revPBE run on InGa2P3 in R3, at 4.5 GPa finished: CBM effective mass = 0.13 m_e
PBEsol+D3 run on Ga4SeS3 in No. 156, +1.5% biaxial strain in the (0001) plane finished: CBM effective mass = 0.15 m_e
LDA run on Mg4SSeTe2 in No. 156 finished: CBM effective mass = 0.20 m_e
GGA-PBEsol run on TiZr2SiO8 in No. 65, -1% uniaxial strain along [100] finished: CBM effective mass = 1.47 m_e
GGA-PBEsol run on Si3CO8 in No. 5, +1.5% biaxial strain in the (001) plane, other dimensions held finished: CBM effective mass = 0.53 m_e
rev-vdW-DF2 run on B3P2As in No. 44 (remark: doubtful) finished: CBM effective mass = 0.31 m_e
GGA-PBEsol run on BaAl2SnO6 in R32 (remark: doubtful: the gap is so narrow that the bands may be inverted) finished: CBM effective mass = 0.18 m_e
r²SCAN run on Ba2SrTi3O9 in P4mm, +2.4% biaxial strain in the (001) plane finished: CBM effective mass = 0.66 m_e
r²SCAN run on SnZrHf2O8 in No. 1, +1.6% uniaxial strain along [001] finished: CBM effective mass = 1.36 m_e
GGA-PBEsol run on ZrSnGeSi3N8 in R3m, -1.2% uniaxial strain along [0001] finished: CBM effective mass = 0.26 m_e
GGA-PBEsol run on CdZn2Mg3S3Se3 in No. 157 finished: CBM effective mass = 0.15 m_e
vdW-DF-C09 run on Ti2ZrPb3O9 in No. 25, +2% biaxial strain in the (010) plane (remark: doubtful) finished: CBM effective mass = 0.91 m_e
r2SCAN+D3(BJ) run on AlAuSe2 in No. 31 (remark: doubtful: the k-points may have missed a band edge, or a crossing of bands) finished: CBM effective mass = 0.46 m_e
GGA-PBEsol run on ZrAl2CaO6 in No. 44 finished: CBM effective mass = 1.19 m_e
GGA-PBE run on GeC7 in P-43m finished: CBM effective mass = 0.43 m_e
GGA-PBE run on Ge2Bi2STe4 in Cm (remark: doubtful: the gap is so narrow that the bands may be inverted) finished: CBM effective mass = 0.12 m_e
GGA-PBEsol run on PbSrCe2O6 in No. 146, -3% biaxial strain in the (11-20) plane, other dimensions held (remark: doubtful) finished: CBM effective mass = 8.75 m_e
GGA-PBE run on ScGaAl2N4 in P3m1 finished: CBM effective mass = 0.90 m_e
LDA run on AlB2N3 in No. 8, +2.4% biaxial strain in the (001) plane finished: CBM effective mass = 1.97 m_e
LDA run on AlScN2 in No. 166, +2% biaxial strain in the (0001) plane finished: CBM effective mass = 0.35 m_e
LDA run on ZrHf3O8 in No. 111 finished: CBM effective mass = 0.82 m_e
LDA run on CdSnS2 in R3m, +0.75% uniaxial strain along [1-100] (remark: doubtful) finished: CBM effective mass = 0.34 m_e
GGA-PBE run on AlIn2Sc3N6 in No. 12, -1.5% biaxial strain in the (001) plane finished: CBM effective mass = 0.57 m_e
optB88-vdW run on ZnCd2Cl6 in No. 12 finished: CBM effective mass = 0.37 m_e
GGA-PBEsol run on SnTi2Sr3O9 in No. 123, -2.4% uniaxial strain along [100] finished: CBM effective mass = 0.60 m_e
r²SCAN run on Ga5PAs4 in No. 160 finished: CBM effective mass = 0.07 m_e
GGA-PBEsol run on HfZr3O8 in Pmm2, +2.4% biaxial strain in the (100) plane, other dimensions held finished: CBM effective mass = 0.82 m_e
PBE+D4 run on Zn4MgS5 in No. 160, +1.5% biaxial strain in the (0001) plane finished: CBM effective mass = 0.18 m_e
GGA-PBE run on Hf2ScKO6 in No. 25 finished: CBM effective mass = 0.83 m_e
LDA run on Ga2In6Se5S3 in No. 6 finished: CBM effective mass = 0.09 m_e
GGA-PBEsol run on GeBiSbTe4, two-dimensional (2D) nanosheet finished: CBM effective mass = 0.09 m_e
LDA run on PbGeC2 in No. 115 finished: CBM effective mass = 0.10 m_e